First-principles data

Q: What does r2SCAN on HSE06 geometries give for a nearest-neighbor Cd<sub>Ga</sub>–Mg<sub>Ga</sub> pair in α-GaN (charge 0, spin 1, about Cs symmetry, nucleus: N with 2 Ga at 1.92 Å, 1 Mg at 2.06 Å and 1 Cd at 2.21 Å, with the most spin) (remark: in a test radical the isotropic part was over 25% off the all-electron value)?
A: The ¹⁴N isotropic hyperfine coupling constant is 16.5 MHz and the ¹⁴N anisotropic hyperfine constant b (A∥ = a + 2b) is 11.2 MHz.

Q: What does r2SCAN+rVV10//rev-vdW-DF2 give for the reaction CH3NC(CH3)NCH* → CH3NC(CH3)N* + CH* on Al-terminated NiAl(100) (remark: not checked against measurements)?
A: The ΔE<sub>rxn</sub> (species adsorbed separately) is -1.49 eV.